Compound, Symmetry, Case, Theory, Remark, Result
cubic aluminum (Al), #225, "free-standing (111) nanofilm (thickness 0.69 nm), d = 3 ML, current parallel to [10-1], T = 300 K", PBEsol on rescaled r²SCAN geometries, not checked against measurements, ballistic electrical conductance per unit transverse length 11.1 G₀/nm; specific ballistic conductance G_b/A 1.23 ×10¹⁵ S/m²; ballistic conductance per unit area relative to bulk 0.846; σ/σ_bulk in the constant relaxation time approximation with τ = τ_bulk 0.705
the third transition state in the aqueous cleavage of the Ge-Sn bond of GeH2(OH)-SnH3 (a cluster model of GeSn) by HF, -, "3 further explicit waters, etchant at 1 mol/L, associative path; at this point: H transfer", ωB97M-V/SMD//B3LYP-D4, -, intrinsic atomic orbital (IAO) charge on the Ge center 1.24 e; IAO charge q(Sn) of the leaving atom 0.12 e
amorphous In-Ga-Zn oxide (In:Ga:Zn = 1:3:6), -, "Zn atom (bonded to 4 O; 3.77 Å from the defect) at an O vacancy holding one H (charge +1; as H on metal; the missing O was bonded to 2 Ga and 2 Zn; nearest metals Ga at 1.8 Å, Ga at 2.3 Å, Zn at 2.3 Å, Zn at 2.5 Å and Zn at 3.2 Å)", HSE06 on r²SCAN geometries, such values missed their lab check; a learned potential made the glass, electric quadrupole interaction constant C_Q(⁶⁷Zn) 22.9 MHz
gas-phase reaction WCl3(NH2)3 → WCl3(NH2)2 + NH2, -, -, a collision-limit estimate on CCSD(T)//PBE0-D3(BJ), not checked against measurements, upper limit of log10 k∞ (k∞ in s⁻¹) at 200 °C -5.2; upper limit of log10 k∞ (k∞ in s⁻¹) at 300 °C -1.0; upper limit of log10 k∞ (k∞ in s⁻¹) at 400 °C 1.9
solute C6H8O7 in liquid H2O, -, "singlet, protonated at alcohol O and carboxyl O ×3; ligand, in any protonation state: citrate", B3LYP-D4/C-PCM with no outer waters, -, highest ν_harm 3695 1/cm
"CF3COOH adsorbed on Ir(111), with a quarter layer of O in fcc hollows (2×2)", -, "coverage 0.98 per nm², intact", r²SCAN+rVV10, "at best metastable, as a reacted form is lower in r2SCAN+rVV10; a bond of the surface opens", distortion energy of the surface on adsorption 2.16 eV; adsorbate distortion energy 3.66 eV; interaction energy between the distorted adsorbate and distorted surface -7.02 eV; non-local van der Waals contribution to the adsorption energy -0.45 eV
cubic tungsten (W), #229, "free-standing (110) nanofilm (thickness 0.67 nm), 3 layers of atoms, upper face decorated with ordered hydrogen adatoms (7 nm⁻²), J ∥ [001], T = 300 K", r2SCAN meta-GGA, not checked against measurements, ballistic electrical conductance per unit transverse length 9.10 G₀/nm; specific ballistic conductance G_b/A 1.05 ×10¹⁵ S/m²; ballistic conductance per unit area relative to bulk 1.20; σ/σ_bulk in the constant relaxation time approximation with τ = τ_bulk 0.842; ballistic conductance relative to the clean film along the same crystal direction 0.824
amorphous In-Ga-Zn oxide (In:Ga:Zn = 2:1:3), -, "Zn atom (bonded to 4 O; to 5 O without the defect; 2.18 Å from the defect) at an O vacancy holding two H (charge +2; as one H on metal and a hydroxyl; the missing O was bonded to 1 In and 3 Zn; nearest metals Zn at 1.7 Å, Zn at 2.2 Å, Zn at 2.2 Å, In at 2.5 Å and Zn at 3.0 Å)", HSE06 on r²SCAN geometries, such values missed their lab check; a learned potential made the glass, electric quadrupole interaction constant C_Q(⁶⁷Zn) -18.9 MHz